Computed values

Task: estimate the r²SCAN+rVV10 result for ZrO$_{2}$ in the antipolar Pbca structure with a cation-site Ge doping level of 6.25% (polar-phase (001) in-plane lattice, ε$_{∥}$ = -2%, this phase in its lowest-energy epitaxial orientation, single quasirandom Zr$_{30}$Ge$_{2}$O$_{64}$ supercell).
Answer: effective coordination number (ECN) of Ge 5.8, average length of bonds to Ge 1.939 Å, effective coordination number (ECN) of Zr 6.8, average length of bonds to Zr 2.136 Å, effective coordination number (ECN) of O 3.3 and average length of bonds to O 2.117 Å